Calculated properties

| Crystal | Space group | Case | Functional | Remark | Result |
|---|---|---|---|---|---|
| Si–O bond cleavage in SiH₃–OSiH₃ (HSQ cluster model) by OH⁻ in aqueous solution | - | 3 additional explicit H₂O, etchant at 1 mol L⁻¹, associative reaction path | r2SCAN-D4/SMD//B3LYP-D4 | this method missed its lab check | overall free-energy barrier ΔG‡ (25 °C, largest climb from the reactants or any earlier minimum) 28.4 kJ mol⁻¹; common logarithm of the transition-state theory (TST) rate per bond per second in 1 molar etchant at 25 °C 7.8 |
| non-crystalline Ga-Zn oxide of metal composition Ga:Zn = 2:1 | - | O atom (neighbours Ga at 1.82 Å (which has 4 O), Ga at 1.92 Å (5 O), Ga at 1.94 Å (4 O); 2.7 Å from the defect) at an O vacancy (charge 0; the missing O was bonded to 2 Ga and 1 Zn; nearest metals Zn at 1.5 Å, Ga at 1.6 Å, Ga at 1.8 Å, Ga at 3.1 Å and Ga at 3.3 Å), 1 eV line broadening, absolute energy scale set by the measured peak of ZnO | r2SCAN with half a core hole | such values missed their lab check; a learned potential made the glass | O K-edge absorption onset at a cross section of 0.25 Mb 532.72 eV; O K-edge absorption centroid position in the 528–548 eV window 539.27 eV; location of the 1st of 2 maxima in the O K-edge absorption cross-section 535.6 eV; O K-edge XAS peak position (peak 2 of 2) 540.1 eV |
| aqueous oxidation of the Si-Si bond of SiH(NH2)2-SiH3 (a cluster model of silicon-rich nitride) by HO2⁻ | - | extra explicit H2O: 3, etchant: 1 mol/L, reaction type: multistep oxidation | PBE0-D3(BJ)/SMD//B3LYP-D4 | this method missed its lab check | free energy of the pre-reaction complex with respect to the isolated reactants at 25 °C 11.4 kJ mol⁻¹; free energy of the Si–O bond-forming transition state TS1 relative to the isolated reactants at 25 °C 30.5 kJ mol⁻¹; Gibbs free energy of the intermediate (adduct) relative to the separated reactants at 25 °C 6.8 kJ mol⁻¹; ΔG‡ of TS2 measured from the separated reactants at 25 °C (Si–O formation with Si–Si and O–O scission) 23.6 kJ mol⁻¹; free energy of the product complex with respect to the isolated reactants at 25 °C -530.6 kJ mol⁻¹ |
| diamond-cubic Ge | Fd-3m | Cd on Ge's site, at the measured lattice, charge -1, spin 1/2, about Cs symmetry, nucleus: Ge with 4 Ge at 2.44 to 2.45 Å, 3.92 Å from the atom with the most spin | r2SCAN on HSE06 geometries | probably depends on the cell's size; sensitive to the k-mesh; the isotropic part lacks core polarization | isotropic hyperfine coupling A_iso of the ⁷³Ge nucleus -4.28 MHz; ⁷³Ge anisotropic hf coupling A_aniso (A∥ = A_iso + 2A_aniso) -1.58 MHz |
| amorphous In-Ga-Zn-O (In:Ga:Zn = 5:1:6) | - | Zn atom (bonded to 4 O; 2.80 Å from the defect) at interstitial H (charge +1; as a hydroxyl; nearest metals Zn at 2.5 Å, Zn at 2.5 Å, Zn at 2.5 Å, Zn at 2.6 Å and Zn at 2.8 Å) | r²SCAN | such values missed their lab check; a learned potential made the glass; includes a lasting rearrangement of the glass | electric quadrupole interaction constant C_Q(⁶⁷Zn) 24.5 MHz; quadrupole asymmetry parameter η 0.13 |
| bond scission of adsorbed RhCl(PF₃) that gives Rh(PF₃)* and Cl* on rhodium (100) | - | - | harmonic transition-state theory on rev-vdW-DF2 | this method missed its lab check on barriers | 200 °C forward rate constant, log10(k/s⁻¹) 11.4; 300 °C forward rate constant, log10(k/s⁻¹) 11.5; 400 °C forward rate constant, log10(k/s⁻¹) 11.6 |
| β-Si₃N₄ | P6₃/m | vacancy–H defect pair (v_Si–Hᵢ), total spin moment of 0 μB in the -1 charge state and 1 μB in the -2 charge state, with a metastable structure in the -1 charge state | HISS | one charge is never the lowest (negative U); such barriers missed their lab check, and real ones can be far lower | Eb (Marcus), hole capture, q = -2 0.33 eV |
| hydroxylated monoclinic HfO2(001), with 7.6 bridging OH per nm² | - | F atom (bonded to C; F-C 1.32 Å; one of 2 alike) of intact adsorbed hexafluoroacetylacetone (enol), coverage 0.95 per nm² | r2SCAN ΔSCF on r2SCAN+rVV10 geometries | not checked against measurements; at best metastable, as a reacted form is lower | core-level F 1s binding-energy shift (relative to F bonded to C in gaseous Hhfac, F-C 1.35 Å) -0.77 eV; initial-state part of the F 1s shift (relative to F bonded to C in gaseous Hhfac, F-C 1.35 Å) 0.22 eV; final-state (screening) part of the F 1s shift (relative to F bonded to C in gaseous Hhfac, F-C 1.35 Å) -0.99 eV |